First-principles data

| formula | space group | system | method | calculated direct gap E_g,dir [eV] |
|---|---|---|---|---|
| AlB3N4 | #215 | [110], [001] shear strain component = +2.25% | GFN1-xTB (tight binding) | 5.161 |
| BeS2Zn | #156 | +3% strain applied along the [0001] axis | GW (G0W0@PBE) | 4.235 |